At the r²SCAN on r²SCAN+rVV10 geometries level, a surface Pt atom (bonded to 9 Pt, and to In of the adsorbate; level with the adsorbate-free surface's top heavy atom; one of 3 alike) beside the adsorbed product of the step InMe3 → InMe2* + Me* on bare Pt(111) (coverage 0.94 per nm²) (remark: the program warned about the relaxation's electronic state; the product may have lower forms) shows a Bader charge of Pt (ground state) of -0.14 e and a Bader charge of Pt (with the core hole, counting its charge) of -0.07 e.